{"formula": "triclinic Y₂Ga₂AlInN₆", "sg": "P1", "xc": "LDA", "cell length a [Å]": 5.237, "cell length b [Å]": 5.915, "c-axis length [Å]": 5.934, "density ρ [g/cm³]": 5.649, "mean nearest-neighbor separation [Å]": 1.974, "min. Y–1NN distance [Å]": 2.210}
{"formula": "rhombohedral PdNi", "sg": "R3̄m", "case": "-0.75% (0001) biaxial strain", "xc": "PBEsol", "cell length a [Å]": 2.631, "c-axis length [Å]": 12.59, "density ρ [g/cm³]": 10.90, "mean nearest-neighbor separation [Å]": 2.590, "min. Pd–1NN distance [Å]": 2.590, "d_max from Pd to its first coordination shell [Å]": 2.631}